Measurements on Co (P63/mmc) find a density of 8.9 g/cm³ (α, hcp, 293 K) and a = 2.507 Å (hcp, bulk). With DFT-r2SCAN, we obtain for hcp Co in P6₃/mmc a ρ of 9.225 g/cm^3, a mean distance to the closest neighbouring atom of 2.464 Å, a lattice constant a of 2.469 Å, a c lattice constant of 4.020 Å and a minimum Co–neighbor distance d_min of 2.464 Å.

Calculations on BaSrMgLaTe₄ in P2/m with DFT-PBEsol yield a Debye temperature from elastic wave velocities of 201.4 K.

With DFT-PBEsol, we obtain for ScGaAl₂N₄ in C2/m a volume per atom of 9 Å3/atom.

With DFT-r2SCAN, we obtain for Sn2Si4C3Ge3 in Pmm2 a calculated bandgap of 0.0 eV.